First-principles data

With rev-vdW-DF2, we obtain for Si$_2$H$_6$(ads) → 2 SiH$_3$(ads) on Mo(110) with 8.0 preadsorbed O atoms per nm² (1.12 nm² cell) (remark: this method missed its lab check on clean surfaces' barriers; the layer rearranges into a higher form than its reference, and a lower one may exist) a TS energy vs. gas-phase reactant of -1.77 eV.
With RPBE//rev-vdW-DF2, we obtain for the reaction RuCp2* → Ru(cyclo[CCHCHCHCH])(Cp)* + H* on Ru(0001) precovered with 3.8 NH per nm² (1.59 nm² cell) (remark: any barrier to entering the layer is left out) a TS energy vs. gas-phase reactant of 1.18 eV.
With RPBE//rev-vdW-DF2, we obtain for the elementary step BH$_2$OC(CF$_3$)(CHC(CF$_3$)(O))* → BH$_2$* + hfac* over Rh(111) (hfac: hexafluoroacetylacetonate) (remark: the barrier may be far too high, as the path may not begin at the reactant's lowest pose) a TS energy vs. gas-phase reactant of 0.63 eV.
With r²SCAN+rVV10//rev-vdW-DF2, we obtain for the reaction SiBr3I* → SiBr3* + I* on Si-terminated tetragonal MoSi2(112) (remark: the same calculation in rev-vdW-DF2 missed its lab check) a TS energy vs. gas-phase reactant of -0.33 eV.